Within r2SCAN+rVV10//rev-vdW-DF2, AlHBr2(ads) → AlHBr(ads) + Br(ads) on Al3Sc(111) with mixed Al/Sc termination (remark: the same calculation in rev-vdW-DF2 missed its lab check; the saddle has no imaginary mode on a rigid slab; the saddle is mainly another motion than the bond's breaking) is found to have an activation barrier relative to the adsorbed reactant of 0.06 eV and an E_a,app (from the gas-phase reactant) of -1.93 eV.
Within rev-vdW-DF2, HfCp2Cl2 adsorbed on bare TiN(100) (intact molecule, surface coverage 0.86 nm^-2) (remark: the program warned about an electronic state) is found to have a shortest Cl-Ti bond length between adsorbate and surface of 2.70 Å.
A surface Ni atom (bonded to 3 Si, and to N of the adsorbate; level with the adsorbate-free surface's top heavy atom) beside intact adsorbed NO on clean NiSi(010) (Pnma setting, b the shortest axis) (adsorbate coverage of 0.89 per nm²) was studied in r2SCAN on r2SCAN+rVV10 geometries (remark: the thin slab distorts; the surface is metastable, as it has a lower form; at best metastable, as a reacted form is lower), where its ground-state Bader charge of Ni equals -0.19 e and its final-state Bader charge of Ni, including the core-hole charge equals 0.12 e.
Within rev-vdW-DF2, Ir(C2H4)2Cp adsorbed on Al/Ir-terminated IrAl(110) (remark: this method missed its lab check on binding energies) is found to have a Gibbs adsorption energy within the harmonic approximation at 200 °C and 10 Pa of 0.70 eV, a Gibbs adsorption energy within the harmonic approximation at 300 °C and 10 Pa of 0.97 eV and a Gibbs adsorption energy within the harmonic approximation at 400 °C and 10 Pa of 1.24 eV.
gaseous AlI3 (name: aluminium triiodide) was studied in ωB97M-V//ωB97X-D3(BJ) (remark: not checked against measurements), where its vertical electron affinity (VEA) equals 0.28 eV, its adiabatic electron affinity (AEA) equals 1.70 eV and its vertical detachment energy (VDE) of the anion equals 2.62 eV.
Within r²SCAN, an O atom (neighbours Ga at 1.81 Å (which has 4 O), In at 1.98 Å (4 O); 2.3 Å from the defect) at an O vacancy (charge +1; the missing O was bonded to 2 In and 1 Ga; nearest metals Ga at 1.9 Å, In at 2.1 Å, In at 2.7 Å, Ga at 3.5 Å and Ga at 3.5 Å) in amorphous indium-gallium oxide (1:2 In:Ga) (remark: not checked against measurements; a learned potential made the glass; this form is never the stable one in HSE06) is found to have an A_iso(¹⁷O) of -26.4 MHz, a ¹⁷O hyperfine tensor eigenvalue closest to zero of -18.8 MHz, a principal value of A(¹⁷O) with the second-largest magnitude of -19.1 MHz and a ¹⁷O hyperfine principal value (largest in magnitude) of -41.3 MHz.
Within HSE06 on r2SCAN geometries, amorphous Si2N2O with one added Mg atom (charge q = +2, E_F − E_VBM = E_g/2, mean of the per-cell minimum-energy sites) (remark: not checked against measurements; a learned potential made the glass; the guest binds to a flaw of the glass in some cells) is found to have a solution energy (atomic Mg reference) of -1.73 eV.
Within rev-vdW-DF2, a single Sb-for-Zr substitution 4.6 Å under the terminating Si plane of ZrSi2(021) (axes c < a < b) (remark: metastable, as a structure with a displaced host atom lies lower) is found to have a h_Sb above the clean-surface top atomic plane of -4.10 Å, a Sb off-centering distance of 0.64 Å, a r(Sb–nearest Si) of 2.68 Å, a Bader effective charge of Sb of 0.15 e and a maximum host-atom displacement of 0.55 Å.